Simulation summary

Within r²SCAN molecular dynamics, the recoil ejection of SiF from the surface of bare p(2×2) buckled-dimer (100) surface of silicon modified by adding 1.7 HF per square nanometer (recoil: 8.453 eV to whole SiF, direction: outward normal, Si-Si bonds to surface: 3, depth of group's Si below highest atom: 1.50 Å, cell: 1.18 nm², temperature: 0 K, one trajectory) is found to have a height gain of the SiF after 8.8 fs of 0.51 angstrom, a height gain of the SiF after 19.3 fs of 1.05 angstrom, a height gain of the SiF after 31.3 fs of 1.55 angstrom, a height gain of the SiF after 44.8 fs of 2.02 angstrom, a height gain of the SiF after 61.3 fs of 2.53 angstrom and a height gain of the SiF after 79.3 fs of 3.02 angstrom.

A Ga atom (bonded to 3 N at 1.93 to 1.96 Å; 1.9 Å from the defect's centre; 4.4 Å into the GaN from the interface) (the higher in binding energy of 2 such) at an N vacancy (charge +1; 3.4 Å into the GaN from the interface) in a stack of SiO₂/GaN(11̄00) was studied in r²SCAN ΔSCF on HSE06 geometries (remark: atoms' shifts narrowly missed their lab check; one small model of the interface), where its XPS binding-energy shift of Ga 2p from the same atom's defect-free value equals 0.45 eV.

A Zn monovacancy adjacent to N substituting for O in zincite (zinc oxide) (charge +1, C1 symmetry, local vibrational mode: the 2nd highest of 3, in a phonon gap) was studied in PBEsol at r²SCAN's lattice (remark: its lab check passed, but had no case like this; the defect's name may not fit its relaxed structure), where its ω_harm equals 356 1/cm.

A C atom (bonded to 1 C at 1.52 Å and 3 Si at 1.97 to 1.98 Å; 1.6 Å from the defect's centre; 3.2 Å into the 4H-SiC from the interface at the C face (000-1) of 4H-SiC) at a Si vacancy (charge +2; 3.8 Å into the 4H-SiC from the interface at the C face (000-1) of 4H-SiC) in a stack of SiO₂ on 4H-SiC(0001) and (000-1) was studied in HSE06 ΔSCF (remark: atoms' shifts narrowly missed their lab check; one small model of the interface; atoms move off their sites), where its ΔBE(C 1s) vs. the interior average of defect-free 4H-SiC equals 2.02 eV.

Within r2SCAN, a Zn atom (bonded to 3 O; to 4 O without the defect; 2.65 Å from the defect) at an O vacancy holding one H (charge +1; as H on metal; the missing O was bonded to 2 In and 2 Zn; nearest metals Zn at 1.8 Å, In at 2.0 Å, In at 2.5 Å, Zn at 2.7 Å and In at 3.5 Å) in amorphous oxide with a metal composition of In:Ga:Zn = 2:1:3 (remark: such values missed their lab check; a learned potential made the glass) is found to have a QCC C_Q for Zn-67 of 51.0 MHz and an electric field gradient asymmetry parameter of 0.76.

Within r²SCAN + transition-state theory with a kT/h prefactor, a near-interface Ge dangling bond backed by three Ge, GeO₂ on Ge(001) (0.9 Å into the Ge from interface 1, total charge 0, reaction: Ge-H + NH3 → Ge-NH2 + H2) (remark: one path at one site in one model; a route with other bond changes is lower; an end point may not be fully relaxed; not checked against measurements) is found to have a lg(k_f/s⁻¹), ZPE-corrected, at 125 °C of -7.8, a lg(k_f/s⁻¹), ZPE-corrected, at 400 °C of 0.9, a common logarithm of the zero-point-corrected back-reaction rate in s⁻¹ at 125 °C of -7.1 and a common logarithm of the zero-point-corrected back-reaction rate in s⁻¹ at 400 °C of 1.3.

Within HISS, an As dangling bond (backed by two Ga and one In) with O in place of the As near the interface of Al2O3 on In0.5Ga0.5As(110) (d = 1.0 Å from interface 2 into In₀.₅Ga₀.₅As, lower In₀.₅Ga₀.₅As(110)/Al₂O₃ interface) (remark: one site in one model; one charge is only metastable; the defect moves or rebonds away from this site; the same calculation in HSE06 missed its lab check) is found to have an ε(-1/-2) − E_VBM, In₀.₅Ga₀.₅As of -0.19 eV.

One H2O molecule in vitreous LaAlO₃ (solute at rest in its lowest-energy site in one amorphous cell, centred 2.4 Å from the nearest atom of the solute-free host, minimum solute–host separation r(H–O) = 1.48 Å) was studied in r²SCAN+rVV10 (remark: a learned potential made the glass; for the intact gas, which may also react with the glass), where its 7th highest harmonic frequency from the guest-only partial Hessian equals 420 1/cm, its 8th highest harmonic frequency from the guest-only partial Hessian equals 320 1/cm and its 9th highest harmonic frequency from the guest-only partial Hessian equals 290 1/cm.

Within PBEsol, the band of the O-H stretch of weakly hydrogen-bonded OH bonded to Ga (one mode per cell) at the reacting site before the step O-H* + Si(OEt)4 → O-Si(OEt)3* + EtOH on amorphous InGaZnO₄ surface carrying 6.9 × 10¹⁴ OH/cm² (lateral cell size 1.2 nm²) (remark: one small patch, and a learned potential made the glass) is found to have a mean length of the bonds involved in the stretch of 0.985 angstrom.

a vacant As site close to the coherent, pseudomorphic In₀.₅Al₀.₅As/In₀.₅Ga₀.₅As(001) interface (depth in In₀.₅Al₀.₅As = 2.2 Å relative to interface 1, first-shell neighbours 2×Al, 2×In) was studied in HSE06 (remark: one site in one model; one charge is only metastable; this method missed its lab check), where its ε(+3/+2) − E_VBM, In₀.₅Ga₀.₅As equals -0.03 eV, its E_CBM(In₀.₅Ga₀.₅As) − ε(+3/+2) equals 0.55 eV, its ε(+3/+2) − E_VBM, In₀.₅Al₀.₅As equals 0.19 eV, its E_CBM(In₀.₅Al₀.₅As) − ε(+3/+2) equals 1.15 eV, its ε(+3/+1) − E_VBM, In₀.₅Ga₀.₅As equals -0.32 eV and its E_CBM(In₀.₅Ga₀.₅As) − ε(+3/+1) equals 0.83 eV.

Si on Ga's site with added H near the interface of Si3N4 on the polar faces of GaN (depth 3.3 Å in the GaN, Ga-polar (0001) face against Si₃N₄, interface 1) was studied in HISS (remark: one site in one model; the passivant doesn't stay bonded at the defect; its depth differs with its charge; not checked against measurements), where its E_bind of H (isolated-atom reference, positive = stable against loss of the atom), same charge +1 with and without the atom equals 0.90 eV.

Within HSE06, interstitial H in amorphous In-Hf oxide (In:Hf = 5:1) (remark: a learned potential made the glass; not checked against measurements; the RPA puts such levels lower in energy) is found to have a σ[ε(+1/-1)] over sites (q = -1: hydride only) of 0.18 eV.

Within r²SCAN+rVV10, polar orthorhombic (Pca21) HfO2 with Se on 3.12% of the anion sites (stress-free, Hf32O62Se2 cell) (remark: not checked against measurements) is found to have an arithmetic mean of the Voigt and Reuss bulk moduli of 215 GPa and a G_VRH of 101 GPa.

A Mo atom (in Cl4Mo; bonded to 4 Cl, and to O and 2 Ir of the surface) of reacted MoCl5 (split into Cl4Mo (on Ir and O) and Cl (on Ir)) on Ir(111), with a quarter layer of O in fcc hollows (2×2) (coverage 0.98 per nm²) was studied in r²SCAN on r²SCAN+rVV10 geometries (remark: other products may be lower), where its Q_Bader of Mo (ground state) equals 1.92 e, its Bader charge on Mo in the core-hole state, including the charge of the hole equals 1.46 e and its ΔN_Bader of the adsorbate (core-hole state minus ground state, overestimates charge transfer) equals 1.28.

Within harmonic transition-state theory on RPBE//rev-vdW-DF2, the reaction Mo(cyclo[CCHCHCHCHCH])(C6H6)* → Mo(C6H6)* + cyclo[CCHCHCHCHCH]* on Mo/N-terminated β-Mo2N(001) (remark: an adsorbate's ring lies on the surface, and has nearly left its metal; a much lower path may exist) is found to have a log10 k_f(200 °C) in s⁻¹ of -9.0, a log10 k_f(300 °C) in s⁻¹ of -5.2 and a log10 k_f(400 °C) in s⁻¹ of -2.5.

a bilayer of GaSe-type Ga2SSe (Se-Ga-Ga-S from the bottom) on ZrS2 in AbC BccB stacking (anion positions in capital letters, lowest plane first, strained to remove the lattice mismatch) was studied in HSE06-D3(BJ) on r²SCAN+rVV10 geometries (remark: not checked against measurements; sensitive to the layer spacing, which this method didn't relax), where its energy relative to AbC AbbA stacking equals 20.30 meV per unit cell.

In on Ge's site next to a vacancy of Ge in diamond-cubic Ge (Fd-3m) (at the measured lattice, charge -2, spin 1/2, about C2h symmetry, nucleus: Ge with 3 Ge at 2.45 to 2.50 Å and 1 In at 2.86 Å, with the most spin, mean of 4 alike) was studied in HSE06 (remark: probably depends on the cell's size; sensitive to the k-mesh), where its site spin magnetisation (Voronoi-cell integration) equals 0.104 electrons, its integrated s spin density inside the atomic PAW sphere equals 0.017 electrons and its net p-electron spin within the atom's projector augmented-wave sphere equals 0.051 electrons.

gaseous SiF2(OH) (name: difluoro(hydroxo)silicon) was studied in binary-encounter-Bethe (BEB) theory on G0W0 levels//ωB97X-D3(BJ) (remark: not checked against measurements), where its total electron impact ionisation cross-section at 70 eV equals 6.43 Å², its total electron impact ionisation cross-section at 100 eV equals 6.71 Å², its total electron impact ionisation cross-section at 200 eV equals 5.92 Å², its total electron impact ionisation cross-section at 500 eV equals 3.79 Å² and its total electron impact ionisation cross-section at 1000 eV equals 2.38 Å².

the reaction Al(CH₃)₂Cl* + ZrI₄* → Al(CH₃)₂ClI* + ZrI₃* on Al-terminated D023-ZrAl₃(110) was studied in RPBE//rev-vdW-DF2 (remark: only an estimate, as no saddle converged), where its transition-state energy relative to the separately adsorbed reactants equals 0.97 eV.

Within ωB97M-V/SMD//B3LYP-D4, the second intermediate in the aqueous cleavage of the Si-N bond of SiF3-NHCH3 (a cluster model of SiCN) by H3PO4 (3 further explicit waters, etchant at 1 mol/L, associative path; at this point: adduct) is found to have a Wiberg bond index of the Si–N bond to the leaving group of 0.47, an IAO atomic charge at the Si centre of 2.02 e, a leaving-nitrogen IAO charge of -0.64 e and a WBI of the newly formed Si–O bond of 0.65.

a freestanding ZrO₂ membrane with (001) faces and 6 cation layers, derived from the antipolar orthorhombic Pbca polymorph (hkl in the 10.1 × 5.3 × 5.1 Å cell setting, NH-for-O substitution at 2 per 53 Å² on each face) was studied in LDA on r²SCAN+rVV10 geometries (remark: not checked against measurements), where its surface formation energy (mean of both faces, relative to the crystal and free NH3 and H2O at 0 K) equals 2.52 J m-2, its energy above the monoclinic bulk (space group P21/c), with NH₃ and H₂O referenced to the free molecules at 0 K equals 722.0 meV per cation and its energy of the parent bulk crystal relative to the bulk monoclinic (P21/c) phase equals 26.4 meV per cation.

Within optB88-vdW//rev-vdW-DF2, the reaction Ti(N(CH3)2)2Cl2* → Ti(CH3NCH2)(N(CH3)2)Cl2* + H* on Si/Ti-terminated C54-TiSi2(131) (axes a < b < c) (remark: this method puts whole depositions too far uphill) is found to have a surface reaction energy ΔE, each adsorbate in its own cell of -0.08 eV.

Within HISS, oxygen interstitial defect in amorphous In-Ga-Zn oxide of metal composition In:Ga:Zn = 4:1:1 (site whose q = 0 relaxed structure is a peroxide, cation distances 2.01 Å (Zn), 2.21 Å (In) and 2.65 Å (In) for one O, 2.20 and 2.26 Å (both In) for the other, n-type limit with E_F at the CBM, ½O₂ reservoir) (remark: a learned potential made the glass; not checked against measurements, and a related check on crystals missed; a single hole may be bound too weakly; one site in one model; includes a lasting rearrangement of the glass) is found to have a formation energy in charge state -1 of -0.31 eV.

V migration by the vacancy mechanism in WSi2 (I4/mmm) (on W's site, paired with a vacancy of W) was studied in r2SCAN, where its net Bader charge of the V atom in the transition state equals 0.84 e, its μ(V) at the transition state equals 0 μ_B, its transition-state relaxation volume equals 5.7 Å³ and its d_min(V-Si) at the TS equals 2.42 angstrom.